First-principles data

PBEsol run on Mn₂Fe₃Ni₃ (space group Pmm2, orthorhombic) (remark: doubtful) finished: magnetic moment per atom = 0.67 Bohr magnetons per atom
PBE+U run on CuPtCrF₆ (space group P-31c, trigonal) finished: magnetic moment per atom = 0.56 Bohr magnetons per atom
PBE+D3(BJ) run on LiCrNBr (space group P-6m2, hexagonal), pressure: 4 GPa finished: magnetic moment per atom = 0.28 Bohr magnetons per atom
BLYP run on cubic CaVO3 (space group Pm-3m), at 2.5 GPa finished: magnetic moment per atom = 0.07 Bohr magnetons per atom
PBEsol run on TaVSe5 (space group I4mm) finished: magnetic moment per atom = 0.02 Bohr magnetons per atom
PBE run on L12 FeNi₃, uniaxial [111] strain of +1% finished: magnetic moment per atom = 1.19 Bohr magnetons per atom; vs lab value: unstrained FeNi3 (Cu3Au type, Pm-3m): saturation moment per atom 1.2 μB (ordered, approximate)
PBE run on cubic NiO, under biaxial strain of -0.8% in the (110) plane (remark: not the ground state) finished: magnetic moment per atom = 0.88 Bohr magnetons per atom
RPBE run on MnFe₂Ni₉ (space group P-3m1, trigonal) finished: magnetic moment per atom = 1.24 Bohr magnetons per atom